Simulation summary

| Crystal | Space group | System | Functional | Remark | Result |
|---|---|---|---|---|---|
| bilayer with TiNBr on top of Mo₀.₇₅W₀.₂₅S₂ | - | - | r2SCAN+rVV10 with HSE06 band edges | - | electron barrier from the lower sheet into the upper -1.27 eV |
| Fm-3m NbN(100) grown on Cmce BaSiN₂(010) | - | - | r2SCAN+rVV10 | - | shortest distance across 2.88 Å; interface dipole 1.43 eV |
| LiF(001) with a Cu(001) overlayer | - | - | r2SCAN+rVV10 | - | spacing 2.71 Å |
| HfSi₂O₆ | C2/c, No. 15 | - | HSE06 hybrid DFT | - | calculated least direct gap 7.52 eV; calculated band gap with spin-orbit coupling 7.43 eV |
| P63/mmc Mg(0001) on P-4m2 Ga2AsP(112) [zincblende (110)] | - | - | r2SCAN+rVV10 with HSE06 band edges | this method failed a lab check: a barrier's change between two metals on one substrate | electron barrier 0.854 eV; hole barrier 0.906 eV |
| Pmmn Cu3Ge(001) on P-3m1 HfSe2(0001), fit 2 | - | - | r2SCAN+rVV10 with HSE06 band edges | this method failed a lab check: a barrier's change between two metals on one substrate | electron barrier 0.211 eV; hole barrier 0.788 eV |
| P-3m1 TiSe2(0001) on C2/c SrSiO3(11-1) | - | - | r2SCAN+rVV10 | - | shortest distance across 1.89 Å; interface dipole 0.745 eV |
| interface of Ge with Si₀.₄₆₈₇₅Ge₀.₅₃₁₂₅ (substrate: Si₀.₂₅Ge₀.₇₅(001)) | - | - | HSE06 with spin–orbit coupling | - | electron barrier from the first layer into the second -0.261 eV; hole barrier from the first layer into the second 0.393 eV; calculated first layer's gap 0.704 eV; calculated second layer's gap 0.836 eV |
| MgO(001) with a Cr(110) overlayer | - | - | r2SCAN+rVV10 with HSE06 band edges | - | electron barrier 2.76 eV |
| Fd-3m ZnGa₂O₄(100) on top of R-3m LiCoO₂(10-14), lattice match 2 | - | - | r2SCAN+rVV10 with HSE06 band edges | - | valence offset (film less substrate) -3.16 eV; conduction offset (film less substrate) -3.00 eV |
| amorphous SiO2/HfO2 with an oxide layer of Tb | - | - | r2SCAN meta-GGA | a learned potential made the glass | added thickness 2.63 Å; energy per cation from its crystalline oxide -0.078 eV |
| Pnma Ca₂Sn(100) on top of R-3c Al₂O₃(01-12) | - | - | r2SCAN+rVV10 with HSE06 band edges | - | valence offset (film less substrate) 5.14 eV; conduction offset (film less substrate) -2.68 eV |
| P6₃/mmc Mg(0001) grown on P6₃mc PbI₂(0001) [4H polytype] | - | - | r2SCAN+rVV10 | - | shortest distance across 3.47 Å; interface dipole 0.0304 eV |
| Fm-3m Au(111)/P6₃/mmc CuAlO₂(10-10) contact, lattice match 3 | - | - | r2SCAN+rVV10 with HSE06 band edges | this method failed a lab check: a barrier's change between two metals on one substrate | electron barrier 1.77 eV; hole barrier 1.73 eV |
| Fd-3m LaPt2(110) on I4/mmm Pt2Si(112) | - | - | r2SCAN+rVV10 | - | work of separation 3.05 J/m²; shortest distance across 2.34 Å; contact potential -1.74 eV |
| Fm-3m Al(100) grown on R-3m TlBiTe₂(10-11), lattice match 4 | - | - | r2SCAN+rVV10 | - | shortest distance across 2.69 Å; interface dipole 0.366 eV |
| bilayer with CH on top of Bi₂Se₃ | - | - | r2SCAN+rVV10 with HSE06 band edges | unreliable, as it has next to no gap | electron barrier from the lower sheet into the upper 4.11 eV |
| Pn-3m Ag₂O(110) grown on Ia-3 Sc₂O₃(110) | - | - | r2SCAN+rVV10 | - | work of separation 1.49 J/m²; shortest distance across 2.09 Å; interface dipole 0.0377 eV |
| Ima2 Sr₂In₂O₅(100) on top of F-43m GaAs(110) | - | - | r2SCAN+rVV10 with HSE06 band edges | - | valence offset (film less substrate) -0.739 eV; conduction offset (film less substrate) 0.254 eV |
| P-3m1 Ge₂Sb₂Te₅(0001) grown on Fddd RuGa₂(010) | - | - | r2SCAN+rVV10 | - | work of separation 1.12 J/m²; shortest distance across 2.60 Å; interface dipole -0.540 eV |
| La₂Ga₆Al | Amm2, No. 38 | - | r2SCAN meta-GGA | - | formation energy -0.37 eV per atom |
| F-43m BeS(110) on top of I4/mmm Ba₂PbO₄(110), lattice match 2 | - | - | r2SCAN+rVV10 with HSE06 band edges | - | valence offset (film less substrate) 0.757 eV; conduction offset (film less substrate) 2.43 eV |
| R-3c NaNO3(10-14) on C2/c Al2Ge2O7(100) | - | - | r2SCAN+rVV10 | - | work of separation 0.311 J/m²; shortest distance across 2.15 Å; interface dipole -0.0421 eV |
| Hf₃ZrO₈ | P2, No. 3 | (11-1)-oriented surface | r2SCAN meta-GGA | - | surface energy 1.47 J/m² |